Computed values

[rev-vdW-DF2//r²SCAN+rVV10] fluorinated alpha-Al2O3(0001), 15.3 F/nm², reaction Al(CH3COO)* + 2 F* → Al vacancy + AlF2(CH3COO)(g) at a top Al atom (originally bonded to 3 O and 3 F), 1.37 nm² surface cell (remark: not checked against measurements): desorption energy of the volatile etch product = 2.93 eV
[rev-vdW-DF2//r²SCAN+rVV10] α-phase AlF3(11-20), reaction Al(acac)3* → Al vacancy + Al(acac)3(g) at a top Al atom (originally bonded to 5 F), 1.39 nm² surface cell (remark: not checked against measurements; a state may be metastable): desorption energy of the volatile etch product = 3.61 eV
[ωB97M-V//r²SCAN+rVV10] AgCl (100) surface, reaction Ag(CF3COO)* → Ag vacancy + Ag(CF3COO)(g) at a top Ag atom (originally bonded to 4 Cl), 1.81 nm² surface cell (remark: not checked against measurements; the whole slab distorted, so it may not be the real surface): desorption energy of the volatile etch product = 2.73 eV
[RPBE//r²SCAN+rVV10] bare MgO(100), reaction Mg(hfac)2* + 2 H* (on O) → Mg vacancy holding 2 H + Mg(hfac)2(g) at a top Mg atom (originally bonded to 5 O), 1.41 nm² cell (remark: not checked against measurements; a state may be metastable; crowded by its periodic images): desorption energy of the volatile etch product = 0.34 eV
[HSE06-D3(BJ)//r²SCAN+rVV10] fluorinated β-Ga2O3(010), θ(F) = 11.6 nm⁻², reaction Ga(PEt3)* + 3 F* → Ga vacancy + GaF3(PEt3)(g) at a top Ga atom (originally bonded to 3 F and 2 O), 1.37 nm² surface cell (remark: not checked against measurements; the surface is metastable, as it has a lower form): desorption energy of the volatile etch product = 5.10 eV
[RPBE//r²SCAN+rVV10] InF3 (01-12) surface, reaction In(acac)3* → In vacancy + In(acac)3(g) at a top In atom (originally bonded to 6 F), 1.17 nm² surface cell (remark: not checked against measurements; a state may be metastable; crowded by its periodic images): desorption energy of the volatile etch product = -1.10 eV
[ωB97M-V//r²SCAN+rVV10] LaCl3 (10-10) surface, reaction La(acac)2* + Cl* → La vacancy + LaCl(acac)2(g) at a top La atom (originally bonded to 8 Cl), 1.96 nm² surface cell (remark: not checked against measurements): desorption energy of the volatile etch product = 5.04 eV
[rev-vdW-DF2//r²SCAN+rVV10] amorphous AlOF, reaction Al(acac)3* → Al vacancy + Al(acac)3(g) at a top Al atom (originally bonded to 4 F and 2 O), in a rebuilt form of the surface, 1.39 nm² cell (remark: not checked against measurements; a state may be metastable; crowded by its periodic images; one site of one small amorphous model): desorption energy of the volatile etch product = 2.61 eV
[rev-vdW-DF2//r²SCAN+rVV10] CoCl2(10-14), reaction Co(py)2* + 2 Cl* → Co vacancy + CoCl2(py)2(g) (py = pyridine) at a top Co atom (originally bonded to 5 Cl), 1.49 nm² cell (remark: not checked against measurements): desorption energy of the volatile etch product = 1.49 eV
[ωB97M-V//r²SCAN+rVV10] chlorinated (-111) facet of m-HfO2 carrying 9.2 Cl per square nanometre, reaction Hf(SCH3)2* + 2 Cl* → Hf vacancy + HfCl2(SCH3)2(g) at a top Hf atom (originally bonded to 4 O and 3 Cl), 1.31 nm² surface cell (remark: not checked against measurements; includes the strain of a crowded layer; may include a rearrangement of the surface): desorption energy of the volatile etch product = 2.73 eV
[ωB97M-V//r²SCAN+rVV10] ScF3(100) at its fivefold site, reaction Sc(OCH3)2* + F* → Sc vacancy + ScF(OCH3)2(g) at a top Sc atom (originally bonded to 5 F), 1.62 nm² cell (remark: not checked against measurements; the vacancy's form may be peculiar to r2SCAN+rVV10): desorption energy of the volatile etch product = 5.64 eV
[r²SCAN+rVV10] β-phase ZrF4(100), reaction Zr(TMEDA)* + 4 F* → Zr vacancy + ZrF4(TMEDA)(g) (TMEDA = tetramethylethylenediamine) at a top Zr atom (originally bonded to 6 F), 1.54 nm² surface cell (remark: not checked against measurements): desorption energy of the volatile etch product = 3.56 eV